DFT results

r2SCAN+D4 run on MgHg2S3 [Cm], Cm order finished: energy relative to the Cc order = 2.248 meV/atom